Calculated properties

## CaZrO3 (calcium zirconate) (Pm-3m, cubic), lattice parameters set to CaTiO3 values
WC results
electron effective mass: 0.44 electron masses

## SnSiC2 (P3m1, trigonal)
r2SCAN results
elastic constant C13: 58.26 GPa
elastic constant C33: 436.5 GPa
elastic constant C44: 99.80 GPa
Poisson's ratio (Hill average): 0.208
Vickers hardness (empirical estimate): 18.87 GPa
longitudinal speed of sound in a polycrystal: 7.918 km/s